With DD-RSH-CAM, we obtain for Pt incorporated on the Y sublattice (Pt_Y) in Al3YN4 (space group Cm) (an ordered alloy) a nearest-neighbour Pt–N distance, charge state -3 of 2.04 Å and an off-center distance of the Pt dopant, charge state -3 of 0.75 Å.
Calculations on the reaction MoCp2Cl2* → Mo(cyclo[CCHCHCHCH])CpCl2* + H* on Mo(110) precovered with 3.4 C2H5 per nm² (1.75 nm² cell) with harmonic transition-state theory on rev-vdW-DF2 (remark: this method missed its lab check on clean surfaces' barriers; any barrier to entering the layer is left out; may be too fast, as any rise to the separated fragments isn't counted; further bonds break past the saddle) yield a log10 γ (reaction probability per gas-phase collision with the surface, no blocking by the layer, 300 °C) of 0.0.
Calculations on an O vacancy with added N near the interface of amorphous SiO2 on amorphous InGaZnO4 (model 2) (1.3 Å into the amorphous InGaZnO4 from interface 2) with DFT (r2SCAN) (remark: one site in one model; shallow levels aren't counted; the defect moves or rebonds away from this site; includes a wider rearrangement of the stack; a more oxidized form may be more stable) yield a preferred charge state for a Fermi level at the valence band top of amorphous InGaZnO4 of 5 e.
Calculations on the In-F pair (In_Sn–F_O) in cassiterite (SnO2) (charge +1, spin 1/2, about Cs symmetry) with PBEsol on HSE06 geometries yield a total spin-up minus spin-down population of the F atoms of 0.00 electrons, a total spin-up minus spin-down population of the In atoms of 0.00 electrons, a total spin-up minus spin-down population of the O atoms of 1.03 electrons and a total spin-up minus spin-down population of the Sn atoms of -0.03 electrons.
With hybrid DFT (HSE06), we obtain for Cl_i in a-In-Ga-O (In:Ga = 3:1) (at a site where it rests at charge -1 as a chloride ion, with Cl bonded to In at 2.56 Å, In at 2.60 Å, Fermi level at the conduction band minimum, against ½Cl2) (remark: a learned potential made the glass; not checked against measurements; one site in one model) a defect formation energy E^f[X^q] for q = -1 of 0.02 eV.
With r2SCAN on HSE06 geometries, we obtain for Sb on Ge's site next to a vacancy of Ge in rutile GeO2 (space group P42/mnm) (charge -2, spin 1/2, about C1 symmetry, nucleus: Sb with 6 O at 1.86 to 2.04 Å, part of the defect, 4.44 Å from the atom with the most spin) a spin density integrated over the atom's Voronoi cell of 0.000 electrons.
Calculations on an In atom (neighbours O at 2.11, 2.18, 2.20, 2.21, 2.25 and 2.64 Å; nearest metal Zn at 3.24 Å; 3.97 Å from the defect) at an O vacancy with one H 2.3 Å away (charge 0; as H on metal; the missing O was bonded to 4 In; the metals nearest to the vacant site are In at 1.9 Å, In at 2.3 Å, In at 2.6 Å, In at 2.8 Å and In at 3.5 Å) in amorphous In-Ga-Zn oxide (In:Ga:Zn = 2:1:1) with DFT (r2SCAN) (remark: a learned potential made the glass; this form is never the stable one in HSE06) yield a s-orbital spin population in the atom's PAW sphere of 0.002 electrons, a l = 1 projected spin population in the atom's PAW augmentation sphere of 0.001 electrons and a spin-up minus spin-down d occupation in the atom's PAW sphere of 0.000 electrons.
Calculations on a Zn atom (bonded to 4 O; 3.82 Å from the defect) at an O vacancy holding two H (charge 0; as two H on metals; the missing O was bonded to 1 Ga and 3 Zn; nearest metals Zn at 2.0 Å, Ga at 2.2 Å, Zn at 2.3 Å, Zn at 2.3 Å and Ga at 3.3 Å) in amorphous Ga-Zn-O with Ga:Zn = 1:2 with DFT (r2SCAN) (remark: not checked against measurements; a learned potential made the glass; with the core hole its sign may differ) yield an initial-state chemical shift of the Zn 1s binding energy from its mean in the defect-free film of -0.03 eV and a defect-induced initial-state shift in the Zn 1s binding energy of the same atom of 0.14 eV.
Calculations on a single W-for-Si substitution in the top atomic plane of the Si/Ti-terminated C54-TiSi2(131) slab (axes a < b < c) with RPBE on rescaled rev-vdW-DF2 geometries (remark: the same calculation in rev-vdW-DF2 missed its lab check on pure metals) yield an E_f(W_Si) with respect to solid W and Si of 2.18 eV and an impurity segregation energy, E(this site) − E(same site type 4.6 Å deep) of 0.22 eV.
Calculations on an O atom (bonded to 1 In, 1 Ga and 1 Zn at 1.81 to 2.03 Å) in melt-quenched amorphous InGaZnO4 (quench rate 3 K/ps) (defect-free, quenched sample 6) with LAK on r2SCAN geometries (remark: such values missed their lab check; a learned potential made the glass) yield a ¹⁷O NMR quadrupolar coupling parameter C_Q of 4.47 MHz.
Calculations on Ni at the Ru(0001)/TiN(111) coincidence interface with N-terminated TiN (one solute atom per 1.01 nm², matched at 16:13 surface cells, rotated by 13.9°, TiN strained by 0.3% and 0.3%) with DFT (r2SCAN) (remark: this method missed its lab check; an idealized interface, with no sites tried inside the TiN) yield a Rice-Wang change in cleavage work per impurity atom (negative when embrittling), impurity left on the Ru side of the cleaved interface of 0.11 eV and a change in the Griffith work of interfacial separation due to the solute (solute on the Ru fracture surface) of 0.02 J/m2.
Calculations on the Si-Be pair (Si_B–Be_B) in BN (space group F-43m) (charge 0, Cs symmetry, atom: the defect's Be, with 4 N as neighbours) with PBEsol at r2SCAN's lattice yield a highest single-atom vibrational wavenumber with all other atoms frozen of 880 1/cm.
Calculations on Mg incorporated on the Al sublattice (Mg_Al) in AlSc (space group Pm-3m) with DFT (r2SCAN) yield a QTAIM atomic charge q(Mg) of 1.34 e, a Mg site moment, m(Mg) of 0 μB, a defect relaxation volume of 6.1 Å^3, a shortest magnesium-scandium distance of 2.96 Å and a shortest magnesium-aluminum distance of 3.32 Å.
Calculations on gaseous TeMeCl (name: chloro(methyl)tellurium) with binary-encounter-Bethe (BEB) theory on G0W0 levels//ωB97X-D3(BJ) (remark: this method missed its lab check) yield a peak electron-impact TICS of 12.3 Å².
With DD-RSH-CAM, we obtain for Mn on Al's site in Al2SbAs (space group P-4m2) (an ordered alloy) (remark: this method missed its lab check on levels) a photoluminescence linewidth at room temperature for recombination of a conduction-band electron with the defect in charge state 0 of 0.25 eV.
With HSE06 ΔSCF, we obtain for an O atom (bonded to 3 Al at 1.75 to 1.93 Å; 1.2 Å from the defect's centre; 3.1 Å into the amorphous Al2O3 from the interface) at an O vacancy (charge +2; 3.1 Å into the amorphous Al2O3 from the interface) in a stack of a-HfO2-coated a-Al2O3 (remark: atoms' shifts narrowly missed their lab check; one small model of the interface; atoms move off their sites; the defect has rebonded away from its first site) an O 1s core-level shift with respect to the mean binding energy in the interior of a-Al2O3 without the defect of 1.15 eV.